DFT results

According to WC, InAl4PSb4(100) surface (space group I-4, No. 82) (film thickness 19.2 Å) has a computed minimum vertical band gap of 0.728 eV.

At the DFT (PBEsol) level, Y3Pt(001) surface (space group Pnma, No. 62) (film thickness 9.7 Å) shows a work function φ of 3.42 eV.

According to HSE06 hybrid DFT, Ta(Nb) (15-fold site) in Nb5AlSn2 (space group C2/c, No. 15) (1 out of 20) (remark: doubtful: the cells may differ in a second way, such as a distortion that only some of them made, so their differences needn't come from the stated change) has a DOS within ~0.4 eV of E_F of 0.432 states/eV per atom.

At the r2SCAN meta-GGA level, a neutral Li vacancy (site 1 of 2) in LiO (space group P-6m2) (48-atom cell, O-rich) shows a formation energy of 0.72 eV.

According to r2SCAN meta-GGA, LaZrTe3(001) surface (space group C2/m, No. 12) (film thickness 9.4 Å) has an average nearest-neighbor distance of 2.958 Å, a film thickness (nucleus to nucleus) of 7.731 Å and a min. internuclear distance of 2.838 Å.

According to DFT (PBEsol), Cs2PbCl2Br2 (space group I4/mmm, No. 139) has an average volume per atom of 39.9 Å³ per atom.

According to r2SCAN meta-GGA, Ti(Nb) in ZrNbRuC (space group P-6m2, No. 187) (1 out of 8) has a lattice constant a of 3.143 Å, a c-axis lattice parameter of 13.60 Å, an avg. dopant–NN distance (3 neighbors) of 2.164 Å and a relative change in volume per atom of -0.465 %.

At the vdW-DF level, TiAl2 (space group Cmmm) shows a DOS within ~0.4 eV of E_F of 0.486 states/eV per atom.

At the MACE-MPA-0 (machine-learned potential) level, TaMo3Se8 (space group Pmm2) (remark: doubtful: it includes the strain energy of another functional's geometry) shows a formation energy from the elements of -0.69 eV per atom.

At the HSE06 hybrid DFT level, V(Ca)⁰ in CaPt2Ga2 (space group P4/nmm, No. 129) (30-atom host supercell, chemical potentials taken from the elemental phases) (remark: doubtful: it includes the strain energy of another functional's geometry) shows a formation energy of 3.24 eV.

According to DFT-LDA, the (100) surface of Ti4CO5 (space group C2/m) (6.1 Å film) (remark: doubtful) has a work function φ of 3.59 eV.

According to r²SCAN+SOC, V(Rh)⁰ in CaLaRh2 (space group P4/mmm, No. 123) (32-atom host supercell) has a DOS within ~0.4 eV of E_F of 0.430 states/eV per atom.

At the PET-OMAD-S+D3(BJ) (machine-learned potential) level, Y2Zr2O7 (space group C2/m) shows an average volume per atom of 15.7 Å³ per atom.

At the DFT (PBEsol) level, Y2Pd4GaSn3 (space group C222) shows a DOS within ~0.4 eV of E_F of 0.518 states/eV per atom.

At the DFT (PBEsol) level, V(N)⁰ (site 1 of 2) in Y3Zr2N4 (space group P-3m1, No. 164) (36-atom host supercell, chemical potentials taken from the elemental phases) shows a formation energy of 4.13 eV.

At the DFT-LDA level, Sb(Se) in a sheet of Ga4TeSeS2 (1 out of 4) (remark: doubtful: the moment doesn't fit the electron count, so bands are partly filled on this k-mesh) shows a net μ_spin per cell of 0.503 μB and a largest atomic spin magnetic moment of 0.075 μB.